Simulation summary

the splitting of H2* into 2 H* on Si-terminated tetragonal WSi2(112) with Cl precoverage of 8.0 per nm² (cell cross-section 1.24 nm^2) was studied in optB88-vdW//rev-vdW-DF2 (remark: not checked against measurements; the surface itself rearranges; the layer rearranges into a lower form than its reference; the layer has a lower arrangement that the search missed; may include a further rebuilding of the surface; the products may have a lower form, or attract), where its energy of reaction with all species adsorbed separately equals 0.31 eV.
An In atom (bonded to 6 O at 2.11 to 2.34 Å) in amorphous In-Zn oxide (In:Zn = 1:2) (defect-free, quenched sample 3) was studied in r2SCAN (remark: such values missed their lab check, which had only other elements; a learned potential made the glass; the sign means little, as η is near 1), where its ¹¹⁵In NMR quadrupolar coupling parameter C_Q equals 165 MHz and its electric-field-gradient (EFG) asymmetry η equals 0.98.
K diffusing by the vacancy mechanism in ruthenium monosilicide (space group #221) (substitutional on the Ru site, paired with V_Ru) was studied in r2SCAN (remark: not checked against measurements; an upper bound; activation energies built on it missed their lab check), where its activation energy for migration in three dimensions equals 3.21 eV and its highest transition-state energy among the impurity hops, referenced to the ground-state impurity–vacancy complex equals 0.09 eV.
Within r2SCAN molecular dynamics, one impact of a neutral 15 eV Ar atom on uncovered Ru(0001) substrate (perpendicular impact on a slab at 0 K, lateral offsets of 0.77 Å from an uppermost Ru and 1.30 Å from Ru lying 2.0 Å below the top, depth positive below the highest host atom) (remark: one trajectory, not a mean) is found to have a projectile depth at 64.8 fs of -1.90 Å, a projectile depth at 76.3 fs of -2.40 Å, a projectile depth at 87.5 fs of -2.90 Å, a projectile depth at 109.7 fs of -3.92 Å and a projectile depth at 120.8 fs of -4.43 Å.
Within HSE06, Ti incorporated on the Al sublattice complexed with Li incorporated on the Al sublattice (Ti(Al)–Li(Al)) in aluminium nitride (charge +1, spin 1, about C1 symmetry, nucleus: Ti with 4 N at 1.84 to 1.94 Å, part of the defect, 5.0 Å from the atom with the most spin) (remark: the ground state is unsure) is found to have a Voronoi spin population of the atom of 0.001 electrons and an atomic d spin population ρd (PAW sphere) of 0.001 electrons.
Within PBE0-D3(BJ) on r2SCAN+rVV10 geometries, the reaction Ta-O + HCl → Ta-Cl + H-O of one molecule with one Ta-O bond in amorphous Ta2O5 (at one 1.89 Å bond picked for a low transition state, with the attacked Ta bonded to 5 O, and the leaving O to 2 Ta at an angle of 160° to the bond) (remark: barely checked against measurements; a learned potential made the glass; probably about 0.2 eV too low, to judge by coupled cluster on molecules; the search is unsure in glasses with a metal; the attacked bond doesn't fully break; a higher saddle may lie on the way) is found to have a TS energy (relative to the isolated molecule and bare glass) of 0.40 eV and an activation energy relative to the molecule's lowest-energy state next to the bond of 0.26 eV.
Pb incorporated on the Y sublattice (Pb(Y)) in YAG (yttrium aluminium garnet) (space group #230) (at the chemical-potential limit giving the lowest formation energy, Δμ(Pb) = -1.39 eV, Δμ(Y) = -8.43 eV (elemental references)) was studied in r2SCAN with HSE06 band edges (remark: not checked against measurements), where its ΔEf(q = +1) with the Fermi energy at the VBM equals -1.40 eV, its ΔEf(q = -1) with the Fermi energy at the VBM equals 4.06 eV and its formation energy (EF = Eg/2) equals 0.93 eV.
W on Ga's site with added H near the interface of amorphous HfO2 on amorphous InGaZnO4 (1.4 Å into the amorphous InGaZnO4 from interface 1) was studied in HISS (remark: one site in one model; one charge is only metastable; the glass itself may hold the carrier; not checked against measurements), where its ε(+1/0) − E_VBM, a-InGaZnO4 equals 4.07 eV.